[DFT-r2SCAN] low-density a-InGaZnO4 (ρ = 5.24 g/cm³), Ga atom (neighbours O at 1.79, 1.82 and 1.85 Å; H at 1.84 Å; nearest metal Ga at 3.29 Å; 1.83 Å from the defect) at an O vacancy holding one H (charge 0; as H on metal; the missing O was bonded to 2 Ga and 1 Zn; nearest metals Ga at 1.8 Å, Ga at 1.8 Å, In at 3.0 Å, Zn at 3.1 Å and Zn at 4.0 Å) (remark: a learned potential made the glass; this form is never the stable one in HSE06): net s spin on the atom (in its PAW sphere) = 0.000 electrons, net p spin on the atom (in its PAW sphere) = 0.006 electrons, net d spin on the atom (in its PAW sphere) = 0.000 electrons
[DFT-r2SCAN] orthorhombic TiSi2 [Cmcm, #63], W at the Si position, the lowest of the inequivalent sites, rich limits set by the pure elements or spontaneous vacancies, ignoring other compounds (remark: not checked against measurements): solution energy (Ti-rich, W from bulk W) = 1.07 eV, solution energy (Si-rich, W from bulk W) = 1.77 eV
[DFT-PBEsol] hexagonal Co [P63/mmc, #194], cleavage through a sheet of Cr on Co sites in the (0001) plane, 4.78 Cr per nm² or 1 per 4 primitive cells of the plane, neutral cell, cut between atomic planes 1.98 Å apart: largest atomic magnetic moment (at a rigid opening of 2.2 Å) = 2.23 μB, largest atomic magnetic moment (rigidly separated, far apart) = 2.26 μB
[DFT-HSE06] beta-Ga2O3 [C2/m], Br on O's site, charge +2, spin 1/2, on the O site with 3 Ga at a mean 1.91 Å, about C1 symmetry, nucleus: O with 3 Ga at 1.93 to 2.16 Å, with the most spin (remark: this charge is never the stable one): principal ¹⁷O hyperfine value (smallest in size) = 27.9 MHz, principal ¹⁷O hyperfine value (middle in size) = 29.3 MHz, principal ¹⁷O hyperfine value (largest in size) = -277 MHz, core-polarization part of the isotropic ¹⁷O hyperfine coupling = 88.2 MHz
[RPBE on r²SCAN geometries] substitutional Nb on the Ru site in amorphous Ru72B28, mean over sites (remark: not checked against measurements; a learned potential made the glass; only 2 sites gave a value; sites were chosen for an easy hop of the host's atom): barrier to hop into a neighbouring Ru vacancy = 0.60 eV
[rev-vdW-DF2 with spin-orbit coupling] 6-layer WSe2 with the layer registry AbA/BcB/CaC/BcB/CaC/BcB, sites lettered from the bottom, anions in capitals (remark: not checked against measurements): share of the valence band maximum on layer 6 from the bottom = 4 %, conduction band minimum relative to the vacuum above (at 0.56 of the way from Γ to K) = -4.114 eV, share of the conduction band minimum on layer 1 from the bottom = 14 %, share of the conduction band minimum on layer 2 from the bottom = 23 %, share of the conduction band minimum on layer 3 from the bottom = 22 %, share of the conduction band minimum on layer 4 from the bottom = 25 %
[r²SCAN+rVV10//rev-vdW-DF2] reaction Mo(Cp)* → Mo(cyclo[CCHCHCHCH])* + H* on Mo/Si-terminated tetragonal MoSi2(110) (remark: this method puts whole depositions too far uphill): reaction energy (each species adsorbed separately) = 0.40 eV
[r²SCAN+rVV10] Cl/NH-terminated β-Si3N4(0001) (6.0 Cl/nm², 6.0 NH/nm²), etch step (*N)2SiCl2 + HF(g) → (*N)SiCl2F + *NH (HF breaking the Si-N back bond; once the site has reacted with 1 HCl; the site also has a dative bond to *NH2), 1.50 nm² cell (remark: includes the relief of any strain from the step before; other bonds change too): change in the cell's outward dipole (with the products adsorbed, from the surface before the step) = 0.29 e Å
[DFT-HSE06] monoclinic HfO2, S-Cu pair (S_O–Cu_i), charge +2, spin 1/2, on the O site with 3 Hf at a mean 2.08 Å, about C1 symmetry, nucleus: Hf with 7 O at 2.04 to 2.20 Å, 3.0 Å from the atom with the most spin (remark: hardly checked against measurements for such a metal; the isotropic part lacks core polarization): isotropic ¹⁷⁷Hf hyperfine coupling a = -3.46 MHz, axial ¹⁷⁷Hf hyperfine coupling b (A∥ = a + 2b) = 0.28 MHz
[optB88-vdW//rev-vdW-DF2] reaction Co(iPr-amd)2* → Co(CH3CH(CH3)NC(CH2)NCH(CH3)CH3)(iPr-amd)* + H* on Si-terminated CoSi2(111) precovered with 6.1 Co per nm², 1.49 nm² cell, iPr-amd: N,N'-diisopropylacetamidinate (remark: the same calculation in rev-vdW-DF2 missed its lab check on clean surfaces' barriers; the program warned about an electronic state): activation barrier from the adsorbed reactant = 0.97 eV, energy of the transition state relative to the gas-phase reactant = -3.09 eV
[rev-vdW-DF2//r²SCAN+rVV10] pristine monoclinic WO3(001), etch step Br2(g) → Br (on 1 O) + Br (on 1 W) (Br2 breaking its Br-Br bond), 1.08 nm² cell (remark: not checked against measurements): adsorption energy before reaction (negative if bound) = -0.47 eV, reaction energy (from the separated reactants to the product) = 0.78 eV
[DFT-r2SCAN] amorphous ternary oxide containing indium and zinc in a mole ratio of 1 to 1, O atom (bonded to 4 Zn; 3.40 Å from the defect) at an O vacancy with one H 2.3 Å away (charge -1; as H on metal; the missing O was bonded to 1 In and 3 Zn; the metals nearest to the vacant site are In at 1.9 Å, Zn at 2.0 Å, Zn at 2.2 Å, Zn at 2.2 Å and In at 3.0 Å) (remark: not checked against measurements; a learned potential made the glass; it may ionize in a larger cell; metals trap two of the electrons, and in HSE06 such forms are almost never as stable as charge +1; without the cell's charged background, about 0.2 eV higher per unit of positive charge; with the core hole its sign may differ): initial-state O 1s binding-energy shift (relative to its element's mean in the defect-free film) = 0.38 eV, initial-state O 1s binding-energy shift (relative to the same atom without the defect) = -0.03 eV
[HSE06 on r²SCAN+rVV10 geometries] HfO2 + 6.25 at.% Pr (cation basis), orthorhombic Pbca, antipolar, with 1.56% of O sites empty to balance the dopant charge, stress-free, one quasi-random Hf30Pr2O63 cell (remark: not checked against measurements; 4f levels left out): highest filled level relative to the polar Pca21 phase's (aligned at the anions) = -0.08 eV, lowest empty level relative to the polar Pca21 phase's (aligned at the anions) = 0.65 eV
[LAK on r²SCAN geometries] amorphous oxide with a metal composition of In:Ga:Zn = 1:3:6, Zn atom (bonded to 4 O; 3.69 Å from the defect) at interstitial H (charge -1; as a hydroxyl; nearest metals Zn at 2.6 Å, Zn at 2.7 Å, Zn at 2.9 Å, Ga at 3.0 Å and In at 3.2 Å) (remark: such values missed their lab check; a learned potential made the glass; it may ionize in a larger cell; metals trap two of the electrons, and in HSE06 such forms are almost never as stable as charge +1): quadrupole coupling C_Q of ⁶⁷Zn = 16.4 MHz
[r²SCAN with half a core hole] amorphous In-Ga-Zn oxide (In:Ga:Zn = 1:2:1), O atom (neighbours Ga at 1.80 Å (which has 4 O), Ga at 1.89 Å (5 O), Ga at 1.97 Å (5 O)), defect-free, quenched sample 8, 1 eV broadening, energy scale calibrated to ZnO's measured peak (remark: such values missed their lab check; a learned potential made the glass): onset of the O K-edge absorption (where the cross-section reaches 0.25 Mb) = 532.77 eV, centroid of the O K-edge absorption (over 528 to 548 eV) = 539.62 eV, peak energy of the O K-edge absorption (1st of 3 peaks) = 536.1 eV, peak energy of the O K-edge absorption (2nd of 3 peaks) = 541.1 eV, peak energy of the O K-edge absorption (3rd of 3 peaks) = 544.0 eV
[DFT-PBEsol] Zn_5 on Ru(0001)-(2×2)-O (0.25 ML, hcp sites), unreacted with the surface (remark: the same calculation in r2SCAN+rVV10 missed its lab check; a larger cell may hold a lower, longer shape; rests on an intact structure that is metastable against reacting with the surface): energy of the heaped or upright form less the flat-lying form = 0.71 eV
[rev-vdW-DF2] SiH3Cl on Si-terminated TaSi2(10-12) with 7.9 preadsorbed CH3O per nm², 1.53 nm² cell (remark: the surface itself rearranges; an adsorbed state may be short-lived; it may split as it lands; the layer has a lower arrangement that the search missed; the search may have missed a lower arrangement of the layer; may include a further rebuilding of the surface): net Bader charge on the adsorbate = -0.72 e, work function change on adsorption = 0.07 eV, highest harmonic wavenumber of the adsorbate = 2132 cm-1
[DFT-r2SCAN] amorphous In-Ga oxide (In:Ga = 2:1), O atom (bonded to 2 In and 1 Ga; 3.71 Å from the defect) at interstitial H (charge -1; as a hydroxyl; nearest metals Ga at 2.4 Å, In at 2.5 Å, In at 2.7 Å, In at 2.7 Å and In at 2.8 Å) (remark: such values missed their lab check; a learned potential made the glass; metals trap two of the electrons, and in HSE06 such forms are almost never as stable as charge +1): quadrupole coupling C_Q of ¹⁷O = -4.32 MHz, field-gradient asymmetry η = 0.61
[DFT-HSE06] diamond cubic Si [Fd-3m, #227], Au-Te pair (Au_Si–Te_Si), charge +1, spin 1, about C3v symmetry, nucleus: Si with 4 Si at 2.34 to 2.36 Å, 5.79 Å from the atom with the most spin, mean of 3 alike (remark: the ground state is unsure; the isotropic part lacks core polarization): isotropic ²⁹Si hyperfine coupling a = -5.82 MHz, axial ²⁹Si hyperfine coupling b (A∥ = a + 2b) = -1.49 MHz
[HSE06 ΔSCF on r²SCAN geometries] amorphous ternary oxide containing indium and gallium in a mole ratio of 1 to 1, Ga atom (neighbours O at 1.83, 1.84, 1.85 and 1.88 Å; nearest metal Ga at 2.81 Å), defect-free, quenched sample 8 (remark: not checked against measurements; a learned potential made the glass): core-level Ga 2p binding-energy shift (relative to its element's mean in the defect-free film) = 0.01 eV
[DD-r²SCAN] zincblende AlAs [F-43m, #216], Ge at the Al position, net spin 0 μB at charge +1 and 1 μB at charge 0 (remark: such barriers missed their lab check, and real ones can be far lower): Marcus capture barrier (electron capture at charge +1) = 0.03 eV
[ωB97M-V//ωB97X-D3(BJ)] gas-phase dissociative ionization e⁻ + SbMe2Ph → SbMePh + CH3⁺ + 2 e⁻ (remark: not checked against measurements): thermochemical threshold energy at 0 K = 12.21 eV
[DFT-r2SCAN] amorphous In-Ga-Zn oxide (In:Ga:Zn = 5:1:6), Zn atom (bonded to 4 O; 3.90 Å from the defect) at an O vacancy with one H 3.3 Å away (charge -1; as H on metal; the missing O was bonded to 2 In and 2 Zn; the metals nearest to the vacant site are In at 1.6 Å, Zn at 1.8 Å, Zn at 2.0 Å, Zn at 2.3 Å and Zn at 3.6 Å) (remark: not checked against measurements; a learned potential made the glass; it may ionize in a larger cell; metals trap two of the electrons, and in HSE06 such forms are almost never as stable as charge +1; without the cell's charged background, about 0.2 eV higher per unit of positive charge; with the core hole its sign may differ): initial-state Zn 1s binding-energy shift (relative to its element's mean in the defect-free film) = -0.22 eV, initial-state Zn 1s binding-energy shift (relative to the same atom without the defect) = 0.09 eV
[r²SCAN+rVV10] α-cristobalite SiO2(101) with 4.9 single silanols per nm², gain peak (mostly the O-H stretch of hydrogen-bonded OH bonded to Si; the lower in wavenumber of 2 such) in the infrared difference spectrum (after less before, reacting groups only, field normal to the surface, 20 cm-1 line width) of the step Ge-O-H* + HfCl4 → Ge-O-HfCl3* + HCl (earlier: GeCl4 binds at O-H and loses Cl as HCl, then H2O replaces the grafted group's Cl with OH, releasing HCl (three times)), 1.6 nm² cell (remark: not checked against measurements; the product may have lower forms): infrared intensity gained (per cell, as that of one line of the same height) = 120 km/mol